DFT (PBEsol) predicts that Fe2CoNiB4 (iron cobalt nickel boride) (space group Amm2) ((010) biaxial strain, ε_∥ = +1%, ε_⊥ = 0) (remark: doubtful) has a ΔE vs. the undeformed cell of 3.460 meV per atom.
Stillinger-Weber (force field) predicts that 15R-zinc sulfide (+1.5% isotropic strain within the (0001) plane) has a ΔE vs. the undeformed cell of 2.551 meV per atom and an average in-plane stress (tensile positive) of 1.376 GPa.
PET-OMat-S (machine-learned potential) gives intermetallic TiVWCo9 (space group R3m) (-1.2% isotropic strain within the (11-20) plane) a ΔE vs. the undeformed cell of 4.479 meV per atom and an average in-plane stress (tensile positive) of -5.388 GPa.
SevenNet-0 (machine-learned potential) predicts that hexagonal terbium(III) oxide ((0001) biaxial strain, ε_∥ = +2%, ε_⊥ = 0) has a ΔE vs. the undeformed cell of 12.55 meV per atom and an average in-plane stress (tensile positive) of 6.861 GPa.
PET-MAD-S 1.6 (machine-learned potential) gives MgInSnSb (space group P4mm) (+1.5% uniaxial strain along [001]) a ΔE vs. the undeformed cell of 0.108 meV per atom and a uniaxial stress σ (positive in tension) of 0.126 GPa.
PET-OMat-S (machine-learned potential) gives Y6Si2PTe3 (space group C2/m) (+1% isotropic strain within the (001) plane) a ΔE vs. the undeformed cell of 1.861 meV per atom and an average in-plane stress (tensile positive) of 1.100 GPa.
DFT (PBEsol) predicts that LaMn2GeSi (space group I4mm) (+1% isotropic strain within the (001) plane) has a ΔE vs. the undeformed cell of 1.839 meV per atom and an average in-plane stress (tensile positive) of 1.867 GPa.
DFT (PBEsol) predicts that intermetallic CoPt6In (space group P4/mmm) (+0.5% isotropic strain within the (001) plane) (remark: not the ground state) has a ΔE vs. the undeformed cell of 0.683 meV per atom and an average in-plane stress (tensile positive) of 1.271 GPa.
PET-OMat-S+D3(BJ) (machine-learned potential) predicts that sulfur (space group P3221) (+1.5% strain along [0001], no Poisson relaxation) (remark: doubtful: it relaxed to a cell whose proportions differ from the given one's by over 8%) has a ΔE vs. the undeformed cell of 2.023 meV per atom and a uniaxial stress σ (positive in tension) of 1.844 GPa.
SevenNet-0 (machine-learned potential) predicts that intermetallic HfCrRuAl (space group F-43m) (+0.8% isotropic strain within the (111) plane) has a ΔE vs. the undeformed cell of 1.300 meV per atom and an average in-plane stress (tensile positive) of 1.727 GPa.
rVV10 gives C3H12AlN (space group R3m) ((11-20) biaxial strain, ε_∥ = +3.6%, ε_⊥ = 0) a ΔE vs. the undeformed cell of 0.598 meV per atom and an average in-plane stress (tensile positive) of 0.676 GPa.
WC gives niobium diphosphide (space group C2/m) (+1% isotropic strain within the (001) plane) a ΔE vs. the undeformed cell of 3.133 meV per atom and an average in-plane stress (tensile positive) of 3.090 GPa.
rev-vdW-DF2 predicts that Cr2S3Se (space group P3m1) (+0.5% isotropic strain within the (0001) plane) has a ΔE vs. the undeformed cell of 0.557 meV per atom and an average in-plane stress (tensile positive) of 1.168 GPa.
PET-OMat-S (machine-learned potential) gives NaCl-type erbium phosphide (+1.2% isotropic strain within the (110) plane) (remark: not the ground state) a ΔE vs. the undeformed cell of 3.480 meV per atom and an average in-plane stress (tensile positive) of 2.080 GPa.
DFT (PBEsol) predicts that Ba2BiTaO6 (barium bismuth tantalum oxide) (space group Pmm2) (-2% axial strain in the [010] direction) has a ΔE vs. the undeformed cell of 1.429 meV per atom and a uniaxial stress σ (positive in tension) of -1.232 GPa.
PET-OMAD-S (machine-learned potential) gives cristobalite-type germanium dioxide (space group P41212) (+1% axial strain in the [100] direction) a ΔE vs. the undeformed cell of 0.168 meV per atom and a uniaxial stress σ (positive in tension) of 0.380 GPa.